Computed values

When triclinic Ge4Se3S [P-1] is calculated with Boltzmann equation in r2SCAN+D4, the proportion of κ_L due to wave-like phonon tunnelling at 300 K (Boltzmann equation, r2SCAN) is 3.00 %, the average lattice thermal conductivity at 300 K from the Boltzmann transport equation with r2SCAN is 3.88 W/m-K, the average frequency-normalised phonon broadening at 300 K from r2SCAN including dispersion interactions is 1.0 %, the κ_lat along the lowest-conductivity axis (T = 300 K, BTE, r²SCAN) is 1.37 W/m-K and the κ_lat anisotropy (most conductive over least conductive direction) at T = 300 K in r2SCAN with a dispersion correction is 5.1.